{"compound": "CsPbCO3H", "space_group": "P-6m2", "system": "at 3 GPa", "method": "LDA", "computed energy gap [eV]": 0.51}
{"compound": "Pd5Ag", "space_group": "C2/m", "system": "+2% biaxial strain in the (001) plane", "method": "HISS", "computed energy gap [eV]": 0.00}
{"compound": "MgHg4Se2Te3", "space_group": "R3m", "method": "MACE-MPA-0 (machine-learned potential)", "volume per atom [Å³ per atom]": 34.2}
{"compound": "Sr2CuAuIn4", "space_group": "Amm2", "method": "WC", "remark": "doubtful", "density of states N(E) averaged over approximately EF ± 0.2 eV [states/eV per atom]": 0.399}
{"compound": "Ti6VAl5", "space_group": "P2/m", "method": "WC", "remark": "doubtful: it includes the strain energy of another functional's geometry", "formation energy per atom [eV atom⁻¹]": -0.34}
{"compound": "YScNb2Si2", "space_group": "Ima2", "method": "HSE06", "formation energy per atom [eV atom⁻¹]": -0.72}
{"compound": "ordered Ta0.5Nb0.5Mo6", "space_group": "R-3", "method": "PBEsol", "density of states N(E) averaged over approximately EF ± 0.4 eV [states/eV per atom]": 0.563}
{"compound": "W4S4Te3Se", "space_group": "Cm", "system": "-2.4% uniaxial strain along [010]", "method": "r2SCAN+D3(BJ)", "volume per atom [Å³ per atom]": 20.6}
{"compound": "Sc4SiSe3", "space_group": "Cmmm", "method": "r2SCAN", "elastic Debye temperature θD [K]": 420.3}
{"compound": "SiH2F2", "space_group": "C2/c", "method": "HSE06+D3(BJ)", "computed energy gap [eV]": 7.97}
{"compound": "C4H6", "space_group": "C2/m", "method": "PBEsol+D3(BJ)", "remark": "doubtful: it includes the strain energy of another functional's geometry", "formation energy per atom [eV atom⁻¹]": 0.07}
{"compound": "In3Al2N4Sb", "space_group": "R3m", "system": "at 1.5 GPa", "method": "r2SCAN", "density of states N(E) averaged over approximately EF ± 0.2 eV [states/eV per atom]": 0.115}
{"compound": "InSeBr", "space_group": "P21/m", "method": "r2SCAN+D3(BJ)", "calculated density [g cm⁻³]": 5.342, "⟨dNN⟩ [Å]": 2.672, "unit cell dimension a [Å]": 6.310, "lattice parameter b [Å]": 4.015, "length of lattice vector c [Å]": 6.720, "conventional unit-cell parameter β [deg]": 92.14, "experiment": "InSeBr (CdCl2 type, R-3m): density = 5.11 g/cm³ (experimental density, not X-ray)"}
{"compound": "CsCuBr2I", "space_group": "I4/mmm", "system": "on the lattice of CsAgBr2I", "method": "HSE06", "computed energy gap [eV]": 0.74}
{"compound": "C4H12Br4FeAs", "space_group": "F-43m", "system": "at 3 GPa", "method": "LDA", "computed energy gap [eV]": 0.64}
{"compound": "LaCu5", "space_group": "F-43m", "method": "PET-OMAD-S (machine-learned potential)", "volume per atom [Å³ per atom]": 14.8}
{"compound": "HfIrSb", "space_group": "P-42m", "method": "PET-OMat-S (machine-learned potential)", "volume per atom [Å³ per atom]": 21.7}
{"compound": "Pd5Au", "space_group": "P4/mmm", "method": "PET-OMat-S (machine-learned potential)", "incompressibility [GPa]": 157}
{"compound": "GdVO3", "space_group": "Pm-3m", "system": "on the lattice of PrVO3", "method": "PBEsol+U+SOC", "remark": "doubtful", "highest spin moment of any atom [Bohr magnetons]": 6.863}
{"compound": "Ag4Pt", "space_group": "R-3m", "method": "MACE-MPA-0 (machine-learned potential)", "formation energy per atom [eV atom⁻¹]": -0.01}
{"compound": "MgAl10O16", "space_group": "R3m", "system": "-0.8% uniaxial strain along [1-100]", "method": "rigid-ion Morse (force field)", "volume per atom [Å³ per atom]": 9.0}
{"compound": "Pd3Hf", "space_group": "Pm-3m", "method": "r2SCAN", "density of states N(E) averaged over approximately EF ± 0.2 eV [states/eV per atom]": 0.179, "mean Fermi velocity ⟨vF⟩ [10⁵ m/s]": 3.739, "isotropic shear modulus μ (Hill approximation) [GPa]": 93.29, "E_Hill [GPa]": 242.1, "C11 [GPa]": 298.7, "C12 [GPa]": 149.4}
{"compound": "Cu2Fe5Pd", "space_group": "Imm2", "method": "PBEsol", "calculated density [g cm⁻³]": 9.010, "⟨dNN⟩ [Å]": 2.517, "unit cell dimension a [Å]": 2.517, "lattice parameter b [Å]": 16.99, "length of lattice vector c [Å]": 4.420, "mean Cu-site bond distance (CN = 12) [Å]": 2.540}
{"compound": "Pd2CoSn4", "space_group": "C2/m", "method": "optPBE-vdW", "formation energy per atom [eV atom⁻¹]": -0.24}
{"compound": "NbZrB2", "space_group": "Amm2", "method": "vdW-DF-cx", "density of states N(E) averaged over approximately EF ± 0.2 eV [states/eV per atom]": 0.384, "mean Fermi velocity ⟨vF⟩ [10⁵ m/s]": 4.748}
{"compound": "InBi", "space_group": "C2/m", "method": "r2SCAN", "remark": "doubtful", "configurational energy relative to the ordered P2/m structure containing 50% unlike pairs [meV/atom]": -36.52}
{"compound": "IrSeBr", "space_group": "Pmmn", "method": "r2SCAN+D3(BJ)", "calculated density [g cm⁻³]": 8.356, "⟨dNN⟩ [Å]": 2.479, "unit cell dimension a [Å]": 3.701, "lattice parameter b [Å]": 4.877, "length of lattice vector c [Å]": 7.731, "mean Se-site bond distance (CN = 4) [Å]": 2.472}
{"compound": "Ca2LaIr", "space_group": "Cmcm", "method": "r2SCAN+SOC", "density of states N(E) averaged over approximately EF ± 0.2 eV [states/eV per atom]": 0.573}
{"compound": "BaRhPb3", "space_group": "I4mm", "method": "r2SCAN", "calculated density [g cm⁻³]": 9.783, "⟨dNN⟩ [Å]": 2.882, "unit cell dimension a [Å]": 5.071, "length of lattice vector c [Å]": 11.38, "mean Rh-site bond distance (CN = 5) [Å]": 2.714}
{"compound": "B20 CrGe", "space_group": "P213", "system": "at 9 GPa", "method": "r2SCAN", "remark": "doubtful", "volume per atom [Å³ per atom]": 13.1}
{"compound": "SiC", "space_group": "P3m1", "method": "SCAN0", "photon energy at which the absorption coefficient reaches 10 μm⁻¹ [eV]": 6.572, "reflectance R at λ = 589 nm [%]": 17.23, "index of refraction n for 589 nm light": 2.419, "optical constant k at λ = 589 nm": 0.000, "index of refraction n for 193 nm light": 3.223, "optical constant k at λ = 193 nm": 0.118, "experiment": "SiC (hexagonal, P63mc): refractive index = 2.68 (single crystal, at 495.9 nm, 298 K)"}
{"compound": "HfTa2Co3Zn6", "space_group": "Cmm2", "system": "on the lattice of HfTa2Rh3Zn6", "method": "PBEsol", "density of states N(E) averaged over approximately EF ± 0.4 eV [states/eV per atom]": 0.678}